alpha-quartz SiO2 (P3221), B on Si's site next to F on O's site, charge 0, C1 symmetry; PBEsol at r2SCAN's lattice; mean distance from B to 3 O neighbours (for the defect's B) 1.374 Å; bond length F-Si (at the defect) 1.591 Å